| crystal | case | functional | remark | cut-off frequency below which phonon modes account for 50% of the lattice heat conduction [THz] | Λ_ph at 50% cumulative κ_ph [nm] |
|---|---|---|---|---|---|
| corundum (Al2O3) | hydrogen incorporated on the oxygen sublattice (H(O)), off-site H (H_i-vacancy-like), q = -2, spin moment 1 μ_B per defect, n_def = 1×10²⁰ cm⁻³, T = 300 K, BTE-RTA, carrier scattering not included | r2SCAN + T-matrix and Boltzmann transport | this method missed its lab check on dopants that give free carriers; the defect's scattering is probably a little low; leaves out scattering by the defect's spin or reorientation | 4.5 | 33 |
| α-Ga2O3 | interstitial zinc (Zn(i)), defects of charge +2 at 1×10²⁰ cm⁻³, 300 K, single-mode relaxation time approximation, no scattering by free electrons or holes | r2SCAN + T-matrix and Boltzmann transport | this method missed its lab check on dopants that give free carriers; the defect's scattering is probably a little low | 2.3 | 63 |